Pb4Se3S, sheet by SevenNet-l3i5 (machine-learned potential) (remark: doubtful: the cell and its end members may not have kept one structure) => mixing energy relative to isostructural PbSe and PbS sheets 5.948 meV/atom